Crystal, Space group, Method, Result
Gd2Ni2Cd, P4/mbm, PBE+U, volume per atom 20.6 Å³/atom
In5Sn7, I4mm, DFT-PBE, E_form 0.10 eV/atom